| formula | system | method | remark | result |
|---|---|---|---|---|
| H interstitial in amorphous InGaZnO4 | - | HISS | a learned potential made the glass; the activation energy is too high, to judge by measurements | spread (σ) between samples of the long-range migration energy barrier from the most stable site, charge +1 0.24 eV |
| Ru_i in amorphous HfO2 | total charge 0, sample mean over the set of cells | HSE06 on r²SCAN geometries | not checked against measurements; a learned potential made the glass; a lower path may be missing | migration barrier over 10 Å from the lowest-energy site 3.21 eV |
| NH2/NH-terminated amorphous Si3N4 (4.3 NH2/nm², 4.3 NH/nm²) | reaction [C5H7O2]* + Hf(OiPr)4 → OiPr* + [C5H7O2]Hf(OiPr)3 (Hf(OiPr)4 = tetraisopropoxohafnium) at a full inhibitor layer of acetylacetone (enol) (bound by Hacac + NH2* → C5H7O2* + NH3; 3.4 per nm²), in-plane cell area 1.16 nm² | HSE06-D3(BJ)//r²SCAN+rVV10 | not checked against measurements; from a constrained structure, not a true saddle; its edge-sharing tetrahedra may be unusually reactive; one patch of a glass that a learned potential made; the slab has a lower form | ΔE‡ relative to the separated reactants 4.69 eV |
| gas-phase reaction Mo(CO)6 → Mo(CO)5 + CO | - | PBE0-D3(BJ) | this method missed its lab check | bond-breaking enthalpy at 298 K 170.3 kJ mol⁻¹; molar reaction entropy Δ_rS_m at 298 K and 1 bar 167 J/(mol K) |